{"compound": "Ag interface diffusion at the Cu(111) ∥ β-Si3N4(0001) CSL interface", "system": "domain-matched at 9:1 surface unit cells, 0° twist, Si3N4 carrying strains of -0.3% and -0.3%", "method": "RPBE", "remark": "the same calculation in r2SCAN missed its lab check; an idealized interface; may depend on the cell's width", "activation energy difference relative to bulk diffusion, along the easiest direction [eV]": -0.16, "Qgb,min − Q_bulk + E_seg [eV]": -0.41}
{"compound": "Ag diffusion along the coincidence interface of Cu(111) with Ti(0001)", "system": "matched at 4:3 surface cells, rotated by 30°, Ti strained by -0.6% and -0.6%", "method": "r2SCAN meta-GGA", "remark": "this method missed its lab check; an idealized interface; may depend on the cell's width", "activation energy difference relative to bulk diffusion, along the easiest direction [eV]": -0.41, "Qgb,min − Q_bulk + E_seg [eV]": -0.48}
{"compound": "Ge diffusion along the coincidence interface of Cu(111) with Ta-terminated WC-type TaN(0001)", "system": "domain-matched at 4:3 surface unit cells, 30° twist, TaN carrying strains of -0.6% and -0.6%", "method": "RPBE", "remark": "the same calculation in r2SCAN missed its lab check; an idealized interface; may depend on the cell's width", "activation energy difference relative to bulk diffusion, along the easiest direction [eV]": -0.80, "Qgb,min − Q_bulk + E_seg [eV]": -1.21}
{"compound": "Zn diffusion along the (10-12)[1-210] symmetric tilt grain boundary in hcp Ru", "method": "DFT (PBEsol)", "remark": "the same calculation in r2SCAN missed its lab check; may depend on the cell's width", "activation energy difference relative to bulk diffusion, along the easiest direction [eV]": -1.28, "Qgb,min − Q_bulk + E_seg [eV]": -1.87}